Task: estimate the collision-limit rate theory on PBE0-D3(BJ)//ωB97X-D3(BJ) result for the gas-phase protolysis NiH(tmeda)Cl + H2 → NiH2(tmeda) + HCl (tmeda: tetramethylethylenediamine) (remark: the same calculation in ωB97M-V missed its lab check on rates; no saddle was found, and the real rate may be far lower; a ground state's spin is unsure; needs a change of spin, so may be far slower).
Answer: log₁₀ k<sub>∞</sub> at 100 °C (upper limit, triplet PES, k<sub>∞</sub> in cm³ molec⁻¹ s⁻¹) -28.6, log₁₀ k<sub>∞</sub> at 200 °C (upper limit, triplet PES, k<sub>∞</sub> in cm³ molec⁻¹ s⁻¹) -24.5, log₁₀ k<sub>∞</sub> at 300 °C (upper limit, triplet PES, k<sub>∞</sub> in cm³ molec⁻¹ s⁻¹) -21.8 and log₁₀ k<sub>∞</sub> at 400 °C (upper limit, triplet PES, k<sub>∞</sub> in cm³ molec⁻¹ s⁻¹) -19.9

Q: What does rev-vdW-DF2 give for the band of the Mo-Cl stretch of Cl bonded to Mo (mixed with the skeletal bend at Mo bonded to Cl and three O; one mode per cell) at the reacting site after the step O-H* + MoO2Cl2 → O-MoO2Cl* + HCl on Si<sub>0.5</sub>Ge<sub>0.5</sub>(100) with OH bonded to each dimer's Si and H bonded to its Ge, alternating from side to side along the dimer row (1.2 nm² cell) (remark: one random arrangement of the alloy; the product may have lower forms)?
A: The mean length of the bonds involved in the stretch is 2.260 angstrom.

Q: What does DD-RSH-CAM give for K<sub>Al</sub> in ordered Sc<sub>0.125</sub>Al<sub>0.875</sub>N [Cm, #8] (an ordered alloy, on the 2a site with 4 N neighbours at a mean 1.91 Å)?
A: The closest potassium–nitrogen distance, charge state +2 is 2.36 angstrom, the K displacement from the ideal lattice site, charge state +2 is 0.06 angstrom, the closest potassium–nitrogen distance, charge state +1 is 2.36 angstrom, the K displacement from the ideal lattice site, charge state +1 is 0.06 angstrom, the closest potassium–nitrogen distance, charge state 0 is 2.35 angstrom and the K displacement from the ideal lattice site, charge state 0 is 0.18 angstrom.

Task: estimate the HSE result for Co on B's site in BN [F-43m] (charge 0, spin 1, about Cs symmetry, nucleus: N with 3 B at 1.51 to 1.55 Å and 1 Co at 1.78 Å, 1.78 Å from the atom with the most spin, mean of 2 alike).
Answer: spin-up minus spin-down p occupation in the atom's PAW sphere 0.035 electrons

Task: estimate the LDA result for a bilayer of GaSe-type In2SeTe (Se-In-In-Te from the bottom) in AbbA BccB stacking (sites lettered from the bottom, anions in capitals) (remark: not checked against measurements).
Answer: valence band edge referenced to the upper vacuum level -5.247 eV and E<sub>CBM</sub> w.r.t. the vacuum above the top surface -4.469 eV

Q: What does transition-state theory on PBEsol with r²SCAN+rVV10's prefactor give for a single Ni atom adsorbed on Cu(110) at a biaxial strain of −3% (remark: not checked against measurements)?
A: The Γ<sub>hop</sub> per path in the second easiest direction at 25 °C is 5.5e-18 s⁻¹, the Γ<sub>hop</sub> per path in the second easiest direction at 100 °C is 5.9e-12 s⁻¹, the Γ<sub>hop</sub> per path in the second easiest direction at 250 °C is 4.4e-05 s⁻¹ and the Γ<sub>hop</sub> per path in the second easiest direction at 400 °C is 0.29 s⁻¹.

Task: estimate the DD-r²SCAN result for Re on Sn's site in rutile SnO2 [P42/mnm] (net spin 2 μB at charge +1 and 3 μB at charge 0) (remark: such barriers missed their lab check, and real ones can be far lower).
Answer: classical activation energy for electron capture at charge +1, from the CC diagram 0.01 eV, Marcus barrier for electron capture in charge state +1 0.01 eV and Marcus-theory energy barrier to hole capture, initial charge 0 0.92 eV

Q: What does HISS give for self-trapped holes (a peroxide at charge +2) in amorphous Ga-Zn oxide (Ga:Zn = 2:1) (mean over sites at the top of the valence band) (remark: a learned potential made the glass; not checked against measurements, and a related check on crystals missed)?
A: The transition level (2+/0) below E<sub>c</sub> is 2.90 eV and the transition level (2+/0) above E<sub>v</sub> is 1.15 eV.